DFT results

According to DFT-r2SCAN, PdAg2Se (Cmcm) (remark: on (010)) has a U_PZC from r2SCAN of -0.12 V and a double layer capacitance per unit area, C_dl, from r²SCAN of 8.7 μF/cm².
According to DFT-r2SCAN, RhPd₂ (P3̄m1) (face: (0 0 1)) (remark: on (0001)) has a U_PZC from r2SCAN of 0.24 V and a double layer capacitance per unit area, C_dl, from r²SCAN of 15.3 μF/cm².